Computed values

crystal; symmetry; method; result; measured
LaPd₂Zn; Pnma, No. 62; r²SCAN; "ρ_calc 8.88 g cm⁻³; formation energy with respect to competing phases 15 meV atom⁻¹; E_coh per atom 4.17 eV per atom; N(E_F) 0.52 per eV per atom"; -
KGdTe₂; R-3m, No. 166; r2SCAN+rVV10; "ρ_calc 5.28 g cm⁻³; formation energy with respect to competing phases -157 meV atom⁻¹; E_coh per atom 4.19 eV per atom"; -
ThCu4Al8; I4/mmm; r2SCAN+rVV10; "ρ_calc 5.85 g cm⁻³; formation energy with respect to competing phases 7 meV atom⁻¹; E_coh per atom 4.36 eV per atom; N(E_F) 0.36 per eV per atom"; -
Mn3TeO6; R-3; r2SCAN+U; "ρ_calc 5.28 g cm⁻³; formation energy with respect to competing phases 9 meV atom⁻¹"; density 5.19 g/cm³ (Mg3TeO6 type, pycnometry)